Simulation summary

We ran HSE06 on r2SCAN geometries on a Ga atom (bonded to 4 O; 3.29 Å from the defect) at an O vacancy holding one H (charge +1; as H on metal; the missing O was bonded to 2 In and 1 Zn; nearest metals Zn at 1.9 Å, In at 2.1 Å, In at 2.3 Å, Ga at 3.2 Å and Ga at 3.3 Å) in melt-quenched amorphous InGaZnO4 (quench rate 270 K/ps) (remark: such values missed their lab check; a learned potential made the glass) and found that its ⁷¹Ga NMR quadrupolar coupling parameter C_Q is 18.8 MHz.
We ran r²SCAN on a Ga atom (neighbours O at 1.89, 1.92, 1.98, 2.00 and 2.01 Å; nearest metal Ga at 2.93 Å; 3.21 Å from the defect) at interstitial H (charge +1; as a hydroxyl; nearest metals Ga at 2.4 Å, Ga at 2.5 Å, Ga at 2.6 Å, Ga at 2.7 Å and Ga at 3.2 Å) in amorphous Ga2O3 (a-Ga2O3) (remark: such values missed their lab check; a learned potential made the glass; the sign means little, as η is near 1) and found that its ⁷¹Ga NMR quadrupolar coupling parameter C_Q is 9.8 MHz and its ηQ is 0.91.
We ran HSE06 on r2SCAN geometries on a Ga atom (with a share of the trapped electrons; neighbours O at 1.89, 1.90 and 1.95 Å; nearest metal In at 2.62 Å; 3.42 Å from the defect) at interstitial H (charge -1; as a hydroxyl; nearest metals Ga at 2.3 Å, Ga at 2.6 Å, Ga at 2.7 Å, In at 2.8 Å and Ga at 3.1 Å) in indium gallium oxide (amorphous, 1 In per 2 Ga) (remark: such values missed their lab check; a learned potential made the glass; metals trap two of the electrons, and in HSE06 such forms are almost never as stable as charge +1; includes a lasting rearrangement of the glass) and found that its ⁷¹Ga NMR quadrupolar coupling parameter C_Q is -28.5 MHz and its ηQ is 0.39.
We ran HSE06 on r2SCAN geometries on a Ga atom (bonded to 6 O; 3.71 Å from the defect) at an O vacancy holding one H (charge +1; as H on metal; the missing O was bonded to 3 Ga; nearest metals Ga at 1.8 Å, Ga at 2.0 Å, Ga at 2.2 Å, Ga at 3.1 Å and Zn at 3.1 Å) in a-InGaZnO (In:Ga:Zn = 1:4:1) (remark: such values missed their lab check; a learned potential made the glass) and found that its ⁷¹Ga NMR quadrupolar coupling parameter C_Q is 4.6 MHz.
When a Ga atom (neighbours O at 1.86, 1.89 and 1.90 Å; H at 1.60 Å; nearest metal Ga at 2.99 Å; 1.6 Å from the defect) at interstitial H (charge -1; as H on metal; nearest metals Ga at 1.6 Å, Ga at 2.1 Å, Zn at 2.9 Å, Ga at 3.2 Å and Ga at 3.2 Å) in amorphous In-Ga-Zn oxide (In:Ga:Zn = 2:1:2) is calculated with LAK on r2SCAN geometries (remark: such values missed their lab check; a learned potential made the glass; usually not the lowest form at this charge), the ⁷¹Ga NMR quadrupolar coupling parameter C_Q is -10.1 MHz and the ηQ is 0.59.
When a Ga atom (bonded to 4 O; to 5 O without the defect; 2.34 Å from the defect) at an O vacancy holding two H (charge +2; as one H on metal and a hydroxyl; the missing O was bonded to 3 Ga; nearest metals Ga at 1.6 Å, Ga at 2.0 Å, Ga at 2.3 Å, Zn at 3.1 Å and Ga at 3.2 Å) in gallium zinc oxide (amorphous, 2 Ga per 1 Zn) is calculated with HSE06 on r2SCAN geometries (remark: such values missed their lab check; a learned potential made the glass), the ⁷¹Ga NMR quadrupolar coupling parameter C_Q is -20.2 MHz.
When a Ga atom (bonded to 4 O; to 5 O without the defect; 2.48 Å from the defect) at interstitial H (charge -1; as a hydroxyl; nearest metals Ga at 2.4 Å, Ga at 2.5 Å, In at 2.7 Å, In at 2.7 Å and Ga at 2.7 Å) in indium gallium oxide (amorphous, 1 In per 1 Ga) is calculated with LAK on r2SCAN geometries (remark: such values missed their lab check; a learned potential made the glass; metals trap two of the electrons, and in HSE06 such forms are almost never as stable as charge +1; includes a lasting rearrangement of the glass), the ⁷¹Ga NMR quadrupolar coupling parameter C_Q is 18.3 MHz.
When a Ga atom (bonded to 4 O; 3.52 Å from the defect) at an O vacancy holding two H (charge 0; as two H on metals; the missing O was bonded to 4 Zn; nearest metals Zn at 1.7 Å, Zn at 1.8 Å, Zn at 2.8 Å, Zn at 2.9 Å and Zn at 3.7 Å) in gallium zinc oxide (amorphous, 1 Ga per 5 Zn) is calculated with LAK on r2SCAN geometries (remark: such values missed their lab check; a learned potential made the glass; the sign means little, as η is near 1), the ⁷¹Ga NMR quadrupolar coupling parameter C_Q is -12.6 MHz.
When a Ga atom (bonded to 4 O at 1.83 to 1.91 Å) (the lower in coupling of 2 such) in a-InGaZnO (In:Ga:Zn = 1:2:1) (defect-free quenched configuration #3) is calculated with r²SCAN (remark: such values missed their lab check; a learned potential made the glass), the ⁷¹Ga NMR quadrupolar coupling parameter C_Q is 19.1 MHz and the ηQ is 0.20.
We ran HSE06 on r2SCAN geometries on a Ga atom (bonded to 4 O at 1.84 to 1.89 Å) in amorphous In-Ga-Zn oxide (In:Ga:Zn = 3:1:1) (defect-free, quenched sample 3) (remark: such values missed their lab check; a learned potential made the glass) and found that its ⁷¹Ga NMR quadrupolar coupling parameter C_Q is 14.7 MHz.
When a Ga atom (bonded to 5 O; 3.19 Å from the defect) at interstitial H (charge -1; as H on metal; nearest metals In at 1.9 Å, In at 2.0 Å, Ga at 3.2 Å, Ga at 3.3 Å and In at 3.3 Å) in a-InGaZnO (In:Ga:Zn = 2:1:1) is calculated with r²SCAN (remark: such values missed their lab check; a learned potential made the glass; usually not the lowest form at this charge), the ⁷¹Ga NMR quadrupolar coupling parameter C_Q is 9.1 MHz and the ηQ is 0.77.
When a Ga atom (bonded to 5 O; 3.84 Å from the defect) at an O vacancy (charge 0; the missing O was bonded to 1 Ga and 3 Zn; nearest metals Zn at 1.4 Å, Ga at 1.6 Å, Zn at 2.0 Å, Zn at 2.0 Å and Ga at 3.1 Å) in a-InGaZnO (In:Ga:Zn = 1:3:2) is calculated with r²SCAN (remark: such values missed their lab check; a learned potential made the glass), the ⁷¹Ga NMR quadrupolar coupling parameter C_Q is 19.9 MHz and the ηQ is 0.76.
When a Ga atom (bonded to 4 O; to 5 O without the defect; 2.40 Å from the defect) at an O vacancy holding one H (charge -1; as H on metal; the missing O was bonded to 2 Ga and 1 Zn; nearest metals Ga at 1.8 Å, Zn at 2.0 Å, Ga at 2.4 Å, Zn at 2.5 Å and Zn at 3.1 Å) in a-InGaZnO (In:Ga:Zn = 1:3:6) is calculated with r²SCAN (remark: such values missed their lab check; a learned potential made the glass; it may ionize in a larger cell; metals trap two of the electrons, and in HSE06 such forms are almost never as stable as charge +1), the ⁷¹Ga NMR quadrupolar coupling parameter C_Q is 24.8 MHz and the ηQ is 0.87.
We ran r²SCAN on a Ga atom (bonded to 4 O at 1.85 to 1.97 Å) in gallium zinc oxide (amorphous, 5 Ga per 1 Zn) (defect-free quenched configuration #1) (remark: such values missed their lab check; a learned potential made the glass; the sign means little, as η is near 1) and found that its ⁷¹Ga NMR quadrupolar coupling parameter C_Q is -16.5 MHz and its ηQ is 0.92.
We ran HSE06 on r2SCAN geometries on a Ga atom (bonded to 4 O; 3.60 Å from the defect) at interstitial H (charge -1; as H on metal; nearest metals Zn at 1.8 Å, In at 1.9 Å, In at 2.8 Å, Zn at 3.1 Å and Ga at 3.3 Å) in a-InGaZnO (In:Ga:Zn = 3:1:2) (remark: such values missed their lab check; a learned potential made the glass; usually not the lowest form at this charge; the sign means little, as η is near 1) and found that its ⁷¹Ga NMR quadrupolar coupling parameter C_Q is 15.1 MHz.
We ran r2SCAN with semicore states on a Ga atom (bonded to 5 O at 1.84 to 2.16 Å) in indium gallium oxide (amorphous, 3 In per 1 Ga) (defect-free quenched configuration #4) (remark: such values missed their lab check; a learned potential made the glass) and found that its ⁷¹Ga NMR quadrupolar coupling parameter C_Q is -22.7 MHz.